Simulation summary

PBEsol predicts that a Ru monomer on Cu(110) (remark: the same calculation in r2SCAN+rVV10 missed its lab check on metal adatoms; the adatom is metastable, as it's lower once it enters or rearranges the surface) has an adsorption energy relative to the free atom (negative = bound) of -5.108 eV.

HSE06 predicts that a C dangling bond (backed by three Si) with added H near the interface of SiO2 on the polar faces of 4H-SiC (0.9 Å into the 4H-SiC from interface 2, the C face, (000-1), of 4H-SiC against SiO2) (remark: one site in one model; a lower structure may be missing; this method missed its lab check) has a binding energy (positive if bound) relative to interstitial H 7.0 Å into the 4H-SiC (Fermi level at the VBM of 4H-SiC) of 2.66 eV, a binding energy (positive if bound) relative to interstitial H 7.0 Å into the 4H-SiC (Fermi level at mid-gap of 4H-SiC) of 4.23 eV and a binding energy (positive if bound) relative to interstitial H 7.0 Å into the 4H-SiC (Fermi level at the CBM of 4H-SiC) of 1.84 eV.